intermetallic Mg₂Pd₅Pt in #55 by r2SCAN meta-GGA -> interband imaginary permittivity ε″ at 0.5 eV 71, interband imaginary permittivity ε″ at 0.75 eV 45, interband imaginary permittivity ε″ at 1 eV 30, interband imaginary permittivity ε″ at 1.25 eV 24, interband imaginary permittivity ε″ at 1.5 eV 19, interband imaginary permittivity ε″ at 2 eV 16
Sc2TiPd5 in Pbam by r2SCAN meta-GGA -> interband imaginary permittivity ε″ at 0.5 eV 74, interband imaginary permittivity ε″ at 0.75 eV 53, interband imaginary permittivity ε″ at 1 eV 35, interband imaginary permittivity ε″ at 1.25 eV 18, interband imaginary permittivity ε″ at 1.5 eV 18, interband imaginary permittivity ε″ at 2 eV 17
Ru₃Sc₃Ge₂P in #189 by r2SCAN meta-GGA -> interband imaginary permittivity ε″ at 3 eV 19, interband imaginary permittivity ε″ at 5 eV 9.8
Au5In3 in Cmmm by r2SCAN meta-GGA -> interband imaginary permittivity ε″ at 0.5 eV 125, interband imaginary permittivity ε″ at 0.75 eV 51, interband imaginary permittivity ε″ at 1 eV 31, interband imaginary permittivity ε″ at 1.25 eV 24, interband imaginary permittivity ε″ at 1.5 eV 21, interband imaginary permittivity ε″ at 2 eV 14
NbGaSb in P4/nmm by r2SCAN meta-GGA -> interband imaginary permittivity ε″ at 3 eV 17, interband imaginary permittivity ε″ at 5 eV 19
strontium platinum boride (SrPt₄B₄) in #87 by r2SCAN meta-GGA -> interband imaginary permittivity ε″ at 3 eV 13, interband imaginary permittivity ε″ at 5 eV 6.1
intermetallic W₂RhPt₂ in #12 by r2SCAN meta-GGA -> interband imaginary permittivity ε″ at 0.5 eV 93, interband imaginary permittivity ε″ at 0.75 eV 76, interband imaginary permittivity ε″ at 1 eV 63, interband imaginary permittivity ε″ at 1.25 eV 41, interband imaginary permittivity ε″ at 1.5 eV 36, interband imaginary permittivity ε″ at 2 eV 27
intermetallic Ta₂ZnAl in #38 by r2SCAN meta-GGA -> interband imaginary permittivity ε″ at 0.5 eV 56, interband imaginary permittivity ε″ at 0.75 eV 39, interband imaginary permittivity ε″ at 1 eV 28, interband imaginary permittivity ε″ at 1.25 eV 24, interband imaginary permittivity ε″ at 1.5 eV 23, interband imaginary permittivity ε″ at 2 eV 20
Hf3Ir2AuAl3 in P-62m by r2SCAN meta-GGA -> interband imaginary permittivity ε″ at 0.5 eV 3.5, interband imaginary permittivity ε″ at 0.75 eV 10, interband imaginary permittivity ε″ at 1 eV 17, interband imaginary permittivity ε″ at 1.25 eV 33, interband imaginary permittivity ε″ at 1.5 eV 34, interband imaginary permittivity ε″ at 2 eV 27
Ti in R-3m by r2SCAN meta-GGA -> interband imaginary permittivity ε″ at 0.5 eV 49, interband imaginary permittivity ε″ at 0.75 eV 47, interband imaginary permittivity ε″ at 1 eV 45, interband imaginary permittivity ε″ at 1.25 eV 33, interband imaginary permittivity ε″ at 1.5 eV 28, interband imaginary permittivity ε″ at 2 eV 24
intermetallic Sr₂AgIn₃Ga₄ in #115 by r2SCAN meta-GGA -> interband imaginary permittivity ε″ at 3 eV 19, interband imaginary permittivity ε″ at 5 eV 4.9
AgPdPt2O6 in Cmmm by r2SCAN meta-GGA -> interband imaginary permittivity ε″ at 3 eV 8.3, interband imaginary permittivity ε″ at 5 eV 4.7